Calculated properties

Within r2SCAN meta-GGA, tetragonal ordered CuIn₀.₅Al₀.₅Se₂ in I4̄, #82 is found to have a splitting of the top two valence bands of 0.00 eV.
orthorhombic Pt₃Pd₂Ni₃ in Pmmm, #47 was studied in r2SCAN meta-GGA, where its Drude plasma frequency equals 5.66 eV, its rms Fermi velocity ⟨v_F²⟩^(1/2) equals 3.75 ×10⁵ m/s, its ρ_0λ product equals 7.36 ×10⁻¹⁶ Ω m², its lowest plasma frequency ω_p equals 5.21 eV, its largest intraband plasma frequency equals 6.04 eV and its electrical resistivity times electron mean free path (ρ·λ) for transport along the best axis equals 6.49 ×10⁻¹⁶ Ω m².